Calculated properties

Formula  Space group  System  Theory  Remark  Rigid ΔW_sep per Cu atom (doped minus pure crystal) [eV]  Critical cleavage stress σc for rigid separation [GPa]  Change in peak cohesive stress (σ_max − σ_max,pure)/σ_max,pure [%]
molybdenum disilicide  I4/mmm  brittle cleavage along a (001) sheet of Cu solutes occupying Mo lattice sites, C11b structure, Cu sheet of 2.44 nm⁻² or 1 per 4 primitive surface cells, uncharged cell, fracture plane between atomic layers spaced 1.33 Å, Si outermost on each face  r2SCAN meta-GGA  not checked against measurements  -2.09  30.9  -12.6